Q: What does r2SCAN give for Ni7Pt4 (P-1, triclinic)?
A: The E_form is -0.08 eV atom⁻¹.

Task: estimate the r2SCAN+rVV10 result for the (010) surface of Hf3AgTe (Cmcm, orthorhombic).
Answer: surface energy γ 0.55 J/m^2

Task: estimate the r2SCAN result for Sr3Ag2Ga9 (Immm).
Answer: volume per atom 20.8 Å³ per atom

Q: What does r2SCAN give for MnPdSb4 (P2/m)?
A: The computed band gap E_g is 0.00 eV.

Task: estimate the r2SCAN result for the (010) surface of Ta2FeOsAl2 (P2_1/m, monoclinic).
Answer: surface energy γ 2.48 J/m^2

Task: estimate the r2SCAN result for ZrGeTe (P4/nmm, tetragonal) (without spin polarization).
Answer: density 6.76 g cm⁻³, cohesive energy per atom 4.84 eV atom⁻¹ and density of states at the Fermi level 0.216 per eV per atom
As measured, ZrGeTe (tetragonal, P4/nmm) has a density of 7.51 g/cm³ (directly measured, not X-ray).

Task: estimate the RPBE result for the (10-10) surface of NiIn3 (P-3m1) (no spin).
Answer: electron work function 3.68 eV

Task: estimate the r2SCAN result for NbRuGe (Pnma).
Answer: net magnetization 0.00 Bohr magnetons per atom

Q: What does the study of a defect (r2SCAN+rVV10, along one configuration coordinate) give for a P substitutional on S (P_S) in LiCdGaS3 (Cc, monoclinic)?
A: The acceptor-related photoluminescence bandwidth (room temperature) is 0.41 eV and the defect electron-phonon coupling strength (Huang-Rhys S) is 16.3.

Q: What does r2SCAN give for the (10-14) surface of Cs2Rb2NaSnWO3F9 (R3m, rhombohedral)?
A: The surface energy γ is 0.28 J/m^2.

Task: estimate the diffusion Monte Carlo on cohesion (with LDA's fixed nodes) result for lithium gallium diselenide (LiGaSe2) (P-4m2, tetragonal).
Answer: cohesive energy E_coh from diffusion quantum Monte Carlo 3.51 eV atom⁻¹

Task: estimate the r2SCAN+rVV10 result for BeSnAs2 (Pna2_1, orthorhombic).
Answer: shear modulus μ 46 GPa and elastic modulus (E) 114 GPa

Q: What does r2SCAN give for the (001) surface of Sr16Bi8Sc6InRhO48 (P-1, triclinic) (remark: may be polar)?
A: The surface energy γ is 1.18 J/m^2.

Q: What does r2SCAN give for SnGe2O4 (Pbam, orthorhombic)?
A: The shear modulus μ is 27 GPa and the elastic modulus (E) is 72 GPa.

Task: estimate the r2SCAN result for the (001) surface of TaMo5HTe8 (P-1, triclinic).
Answer: electron work function 4.94 eV

Task: estimate the r2SCAN+rVV10 result for ordered PtAs0.5P1.5 (R-3, rhombohedral).
Answer: E_form -0.72 eV atom⁻¹

Task: estimate the r2SCAN+rVV10 result for Dy2Hf2O7 (Fd-3m, cubic).
Answer: electron density-of-states effective mass 0.63 m₀, valence-band DOS effective mass 3.92 m₀, minimum CB to CB+1 separation ΔE_min around the CBM 1.86 eV, electron effective mass in the lightest direction 0.65 m₀, heaviest principal electron mass 0.65 m₀ and absolute CBM offset between spin channels 0.00 eV

Task: estimate the r2SCAN result for TaNb11Si11B (P1, triclinic).
Answer: net magnetization 0.00 Bohr magnetons per atom

Q: What does r2SCAN give for Li2InTe2 (P-3m1, trigonal)?
A: The shear modulus μ is 12 GPa and the elastic modulus (E) is 33 GPa.

Q: What does HSE06 give for Zn23Cr7TiSnN32 (Cm)?
A: The computed band gap E_g is 2.15 eV.

Task: estimate the r2SCAN result for Rb18Ti4O17 (P-1, triclinic).
Answer: net magnetization 0.00 Bohr magnetons per atom

Q: What does HSE06 give for TlInTeO6 (P321, trigonal)?
A: The net magnetization is 0.00 Bohr magnetons per atom.

Q: What does BEEF-vdW give for pure-silica zeolite RHO (silicon(IV) oxide)?
A: The E_form is -2.75 eV atom⁻¹.
Experimentally, SiO2 (α) has a formation enthalpy of -910.7 kJ/mol, or -3.146 eV/atom (single crystal, 298.15 K, calorimetry).

Q: What does HSE06 give for YSc3C3 (P2_13, cubic)?
A: The computed band gap E_g is 1.16 eV.